Simulation summary

Task: estimate the B3LYP-D4/C-PCM with 12 explicit outer waters result for [Ru(C$_3$H$_2$O$_4$)$_3$]³⁻ in aqueous solution (octahedral, doublet, ligand bound by 6 carboxyl O; ligand, in any protonation state: malonate).
Answer: average Ru–O(carboxyl) bond length 2.038 Å, total number of HBs donated to the outer solvating waters 0.00 and number of H-bonds accepted by the solute from the outer waters 12